Simulation summary

At the r2SCAN+rVV10 level, one Ar atom in phosphosilicate glass with one P to eight Si (modelled as Si32P4O74) (at one cell's lowest site, centred 2.88 Å from the nearest atom of the undisturbed glass, closest contact Ar to O 2.95 Å) (remark: not checked against measurements; the glass is a bond-switching model) shows a binding energy of the dissolved species in the host (free gas as zero, negative if bound) of -0.11 eV and a ZPE correction to the solution energy of 0.02 eV.
At the r2SCAN with spin–orbit coupling + Boltzmann transport with a constant mean free path level, ZrBi$_2$ (Pnnm) (r2SCAN structure, axes c < a < b) (remark: the same calculation in r2SCAN missed its lab check; without dispersion, so weakly bound layers or chains may lie too far apart; the mean Hall coefficient's sign depends on the scattering that is assumed; so anisotropic that a polycrystal's value can lie far from the mean) shows a 1/(e·abs(mean R$_H$)) at 295 K of 0.448 ×10²² cm⁻³ and a Hall-effect mobility at 295 K per nm of carrier mean free path of 1.47 cm²/(V s).
According to r2SCAN+rVV10, monoclinic (P21/c) ZrO2 with Sc on 12.5% of the cation sites and Ta on 12.5% of the cation sites (stress-free, one quasi-random Zr24Sc4Ta4O64 cell) (remark: not checked against measurements) has a min(a$_{pc}$, b$_{pc}$, c$_{pc}$) of 5.095 Å, an intermediate edge length of the pseudocubic cell of 5.199 Å and a longest pseudocubic lattice parameter of 5.259 Å.
At the rev-vdW-DF2 level, the Si-terminated C54-TiSi$_2$(111) surface with one Si atom at 0.6 Å depth replaced by W (axes a < b < c) (remark: the clean surface is partly reconstructed) shows a height h of W above the top atoms of the bare surface of -1.30 Å, a W offset from the lattice site of 0.69 Å, a W–Si nearest-neighbour distance of 2.46 Å, a W–Ti nearest-neighbour distance of 2.57 Å, an atoms-in-molecules (AIM) charge of tungsten of -0.62 e and a maximum host-atom displacement Δr$_{max}$ of 0.27 Å.
At the r2SCAN+rVV10 level, Pt_3/graphene (lowest heaped or upright form) shows a closest Pt···Pt contact within the cluster of 2.41 Å, a nearest-neighbor distance to a surface C atom of 2.26 Å, a Q$_{Bader}$ of the cluster of 0.09 e, a μ$_{spin}$(cluster), Hirshfeld of 0.0 Bohr magnetons and an energy to detach the cluster from the support with its shape held frozen (positive if bound) of 1.87 eV.
According to rev-vdW-DF2, the reaction Al(CH3CH(CH2)CH3)(dmap)* → Al(CH3CH(CH2)CH3)* + dmap* on Al-terminated θ-CuAl2(001) (dmap: 1-dimethylamino-2-propoxide) (remark: DFT didn't follow the whole path) has a breaking Al-O bond distance at the TS of 2.62 Å, a modulus of the imaginary harmonic frequency of the transition structure on a rigid slab of 87 cm⁻¹, a Bader charge on the adsorbate in the transition state (net) of -0.84 e and a ZPE(TS) − ZPE(reactant state) of -0.03 eV.
According to TASK, nitrogen substituting for oxygen together with added fluorine near the amorphous Al$_2$O$_3$/amorphous InGaZnO$_4$ interface (6.5 Å into the amorphous InGaZnO4 from interface 1) (remark: one site in one model; a metastable level in HSE06; includes a wider rearrangement of the stack; the same calculation in HSE06 missed its lab check) has a Fermi level above the amorphous InGaZnO$_4$ VBM at which charge states +2 and +1 have equal formation energy of 1.39 eV and a Fermi level above the amorphous InGaZnO$_4$ VBM at which charge states +1 and 0 have equal formation energy of 1.26 eV.
According to harmonic transition-state theory on r2SCAN+rVV10//rev-vdW-DF2, the reaction Ru(Me-amd)2(CO)2* → Ru(Me-amd)(CO)2* + Me-amd* on Ru(10-11) (Me-amd: N,N'-dimethylacetamidinate) (remark: the same calculation in rev-vdW-DF2 missed its lab check on barriers; a lower path, on which other bonds change too, may exist) has a log10(k$_f$/s⁻¹) at 200 °C of 11.2, a log10(k$_f$/s⁻¹) at 300 °C of 11.5, a log10(k$_f$/s⁻¹) at 400 °C of 11.8, a common logarithm of the rate constant of the back reaction in s⁻¹ per site, at 300 °C and unit coverages of -0.2 and a log10 of the reactive sticking probability at 300 °C of 0.0.